Computed values

| Compound | Space group | System | Theory | Remark | Result |
|---|---|---|---|---|---|
| HfO2 | Pca21 | Ta on Hf's site next to Zr on Hf's site | HSE | some electrons of Ta_Hf–Zr_Hf(-4) may be the host's own; some electrons of Ta_Hf(-4) may be the host's own | binding energy for (Ta_Hf–Zr_Hf)^-4 from Ta_Hf^-4 + Zr_Hf^0 (energy cost of separating the pair) 0.20 eV |
| monoclinic ZrO2 | P2_1/c | Nb_Zr–O_i complex | HSE | Nb_Zr–O_i(-3) is lower with its parts further apart; the host may rearrange around Nb_Zr–O_i(-3) | binding energy for (Nb_Zr–O_i)^-3 from Nb_Zr^-1 + O_i^-2 (energy cost of separating the pair) -0.45 eV |